Computed values

| Formula | System | Functional | Remark | Solute segregation energy, referenced to a substitutional site in bulk IrAl (negative values favour segregation) [eV] |
|---|---|---|---|---|
| Zn substituting for Ir at the Σ5 (310)[001] symmetric tilt grain boundary in IrAl with the CsCl structure | Ir-site substitution at the site of greatest compression, GB area per solute 0.85 nm² | r²SCAN | not checked against measurements | -0.10 |